First-principles data

## zinc blende boron nitride, oxygen–silicon complex (O_N–Si_B), charge +1, spin 1/2, about Cs symmetry, nucleus: N with 4 B at 1.51 to 1.57 Å, 1.51 Å from the atom with the most spin, mean of 2 alike
HSE results
remark: this charge is never the stable one
nitrogen-14 hyperfine interaction tensor eigenvalue closest to zero: 4.09 MHz
¹⁴N principal hyperfine coupling constant (middle by magnitude): 4.16 MHz
¹⁴N HFC tensor principal value of greatest magnitude: 9.40 MHz
part of the ¹⁴N hyperfine constant a_iso due to core-electron spin polarization: -0.80 MHz

## wurtzite GaN in P63mc, As on N's site next to P on N's site, charge +1, spin 1/2, about C1 symmetry, nucleus: N with 4 Ga at 1.92 to 1.97 Å, 3.32 Å from the atom with the most spin
HSE results
nitrogen-14 hyperfine interaction tensor eigenvalue closest to zero: 7.33 MHz
¹⁴N principal hyperfine coupling constant (middle by magnitude): 7.36 MHz
¹⁴N HFC tensor principal value of greatest magnitude: 17.2 MHz
part of the ¹⁴N hyperfine constant a_iso due to core-electron spin polarization: -3.24 MHz